Calculated properties

When Y₂TiN₂Se₂ (I4₁/acd) (face: (0 0 1)) is calculated with r2SCAN, the share of the equilibrium shape on {001} is 75 %. We ran r2SCAN on YAg₄Sn₃Te₈ (R3̄m) and found that its net magnetic moment is 0.0 μB/atom.